When the reaction Ir(chd)* + O* → Ir* + cyclo[CH(O)CHCH2CH2CHCH]* on Ir(111) (chd: 1,3-cyclohexadiene) is calculated with rev-vdW-DF2 (remark: the saddle is only one stage's, and another may be higher; a much lower path may exist; DFT didn't follow the whole path), the TS Ir···C distance (bond cleavage) is 2.08 angstrom, the C···O distance in the TS geometry (bond making) is 2.00 angstrom, the imaginary frequency of the transition state (magnitude, rigid slab) is 396 cm^-1, the net Bader charge of the adsorbate at the transition state is -0.75 e and the zero-point energy contribution to the forward activation barrier is -0.08 eV.